Calculated properties

Crystal & Symmetry & Theory & Remark & net magnetization [μB/atom] \\
\hline
rhombohedral MoSbO5 & #166 & r²SCAN+rVV10 & the magnetic order is undecided & 0.00 \\